We ran HSE06 hybrid DFT on tetragonal Ag$_{16}$BiIn$_7$B$_8$S$_{32}$ [I$\bar{4}$, #82] and found that its net magnetic moment μ is 0.00 Bohr magnetons per atom.

We ran r2SCAN meta-GGA on the (1 0 0) facet of monoclinic barium cadmium tin oxide (Ba$_4$CdSn$_{11}$O$_{16}$) [Pm, #6] and found that its γ$_{surf}$ is 0.40 J/m².

We ran r2SCAN+rVV10 on the (001) surface of Rb2Zn3S4 [Ibam] (remark: may be polar) and found that its γ$_{surf}$ is 1.20 J/m².

We ran r2SCAN meta-GGA on monoclinic hafnium nickel germanide (Hf$_2$NiGe) [P2$_1$/m, #11] and found that its theoretical bandgap is 0.00 eV.

We ran r2SCAN meta-GGA on Mn3Co4Ge [I4/mmm] and found that its surface energy of the most stable facet and termination is 1.09 J/m² and its Φ (lowest-energy face, lowest-energy termination) is 3.68 eV.

We ran r2SCAN meta-GGA on monoclinic lithium strontium gallium nitride (LiSrGaN$_2$) [P2$_1$/c, #14] and found that its net magnetic moment μ is 0.00 Bohr magnetons per atom.

We ran DFT (PBEsol) on the (0 2 3) facet of orthorhombic Sc$_4$TeS$_2$ [Cmcm, #63] and found that its γ$_{surf}$ is 0.96 J/m².

We ran r2SCAN meta-GGA on orthorhombic iron ruthenium oxide (FeRu$_3$O$_8$) [Immm, #71] and found that its volume is 10.4 Å³/atom.

When the (0 0 1) facet of tetragonal Ag$_2$MgSiS$_4$ [I$\bar{4}$2m, #121] is calculated with the study of adsorption in HSE06 (starting from r2SCAN's structures), the HSE06-calculated hydrogen adsorption energy ΔE_H is 1.62 eV.

When the (0 0 1) facet of tetragonal Sc-Ni-Ir compound Sc$_3$Ni$_2$Ir [P4/mmm, #123] (spin polarization neglected) is calculated with r2SCAN+rVV10, the γ$_{surf}$ is 2.19 J/m².

When triclinic Sr$_4$Ca$_3$Co$_4$Sn(PO$_4$)$_8$ [P1, #1] is calculated with r2SCAN+U, the theoretical energy gap including spin-orbit interaction is 2.86 eV.

When the (001) surface of HfPtZn2 [Cmcm] is calculated with r2SCAN meta-GGA, the E$_{ad}$ (intact CH$_4$, r2SCAN) is -0.20 eV.